Computed values

[optB88-vdW//rev-vdW-DF2] the reaction Al(CH3CH(CH2)CH3)2(Cp)* → Al(CH3CH(CH2)CH3)2* + (Cp)* on Al/Ru-terminated RuAl(110) (remark: this method puts whole depositions too far uphill; an adsorbate's ring lies on the surface, and has nearly left its metal): reaction energy with each species adsorbed separately = -0.24 eV
[optB88-vdW//rev-vdW-DF2] elementary step *BOC(CH₃)(CHC(CH₃)(O)) → *acac + *B over Ir(100), acac: acetylacetonate (remark: not checked against measurements): reaction energy with each species adsorbed separately = 0.19 eV
[rev-vdW-DF2] surface reaction N₂H₄* → NH₂NH* + H* on the (111) face of rhodium at an initial methylcyclopentadienyl (MeCp) coverage of 1.9 nm⁻², in-plane cell area 1.57 nm² (remark: not checked against measurements): reaction energy with each species adsorbed separately = -0.41 eV
[RPBE//rev-vdW-DF2] dissociation of adsorbed Al(CH₃CH(CH₂)CH₃)F₂ into adsorbed AlF₂ and adsorbed CH₃CH(CH₂)CH₃ on Al-terminated D023-ZrAl₃(110) (remark: this method puts whole depositions too far uphill): reaction energy with each species adsorbed separately = 0.37 eV